Within r²SCAN, YIrAl4 [Cmcm] is found to have an enthalpy of formation of -0.73 eV atom⁻¹.